## Zr6AlC4 (P2_1/m, no. 11), neutral aluminum vacancy, cell size N_atoms = 44
r²SCAN results
average outward displacement of the defect's nearest neighbors: -0.114 Å
maximum change in position of a host atom: 0.263 Å

## As2Te5 (C2/m, no. 12), neutral antisite arsenic on the tellurium sublattice (2-fold site), cell size N_atoms = 35
rVV10 results
average outward displacement of the defect's nearest neighbors: -0.173 Å
maximum change in position of a host atom: 0.554 Å